Ba2FeInO6 (space group P4/mmm) / r2SCAN+U / formation energy per atom -2.15 eV per atom